Ni₂AuIn₂ intermetallic (space group P4/mbm, #127), Hg_In, site fraction 1/12 by PET-MAD-S 1.6 (machine-learned potential) => substitutional energy 0.78 eV
Pt₅InBi intermetallic (space group P4/mmm, #123), Sb_Bi, site fraction 1/4 by optB88-vdW (remark: doubtful: it includes the strain energy of another functional's geometry) => substitutional energy -0.75 eV
Hf₃S₃Se₇Ta₂ (space group P3m1, #156), As_S (site 2 of 3), site fraction 1/9 by vdW-DF2 (remark: doubtful: it includes the strain energy of another functional's geometry) => substitutional energy 2.70 eV
magnesium cadmium tin oxide MgCd₃Sn₂O₈ (space group Imm2, #44), In_Sn, site fraction 1/4 by r2SCAN+D3(BJ)-ATM => substitutional energy 1.79 eV
potassium mercury tin selenide K₂HgSnSe₄ (space group I4̄2m, #121), Au_Hg, site fraction 1/4 by mBEEF (remark: doubtful: it includes the strain energy of another functional's geometry) => substitutional energy 1.29 eV
Cd₄S₅Te₃Zn₄ (space group P3m1, #156), Se_S (site 5 of 5), site fraction 1/15 by MACE-MPA-0 (machine-learned potential) => substitutional energy -0.14 eV
magnesium copper germanide Mg₂Cu₃Ge (space group R3̄m, #166), Si_Ge, site fraction 1/4 by vdW-DF-cx (remark: doubtful: it includes the strain energy of another functional's geometry) => substitutional energy -0.33 eV
Sc3RuCo2Sn3 (space group P-62m), Bi substituting for Sn, 1 in 9 by DFT (PBEsol) => substitutional energy 0.53 eV